formula, symmetry, case, method, remark, quadrupole coupling eQVzz/h of ⁶⁹Ga [MHz], net spin on the atom (in its Voronoi cell) [electrons]
wurtzite GaN, P63mc, "Ru on Ga's site, charge -1, spin 2, about Cs symmetry, nucleus: Ga with 4 N at 1.95 Å, 5.22 Å from the atom with the most spin", r2SCAN on HSE06 geometries, the ground state is unsure, -0.48, 0.003